DFT results

AuSbSe (C2/c) by r²SCAN+rVV10 → electrons per atom (filled shells, Se 4p) 4.5, band centre from the valence band top (filled shells, Se 4p) -3.37 eV
RhIrZn4Si2 (P-6m2) by DFT (r2SCAN) → electrons per atom (filled shells, Rh 4d) 8.6, band centre from the Fermi level (filled shells, Rh 4d) -3.45 eV, electrons per atom (filled shells, Ir 5d) 8.4, band centre from the Fermi level (filled shells, Ir 5d) -3.71 eV, electrons per atom (filled shells, Zn 3d) 10, band centre from the Fermi level (filled shells, Zn 3d) -7.58 eV
Ta2FeB2 (Immm) by DFT (r2SCAN) → electrons per atom (filled shells, Ta 5d) 4.0, band centre from the Fermi level (filled shells, Ta 5d) -3.08 eV, electrons per atom (filled shells, Fe 3d) 6.7, band centre from the Fermi level (filled shells, Fe 3d) -2.78 eV, electrons per atom (filled shells, B 2p) 2.7, band centre from the Fermi level (filled shells, B 2p) -4.21 eV
C6H6N4S2 (P21/c) by r²SCAN+rVV10 → electrons per atom (filled shells, S 3p) 3.8, band centre from the valence band top (filled shells, S 3p) -4.21 eV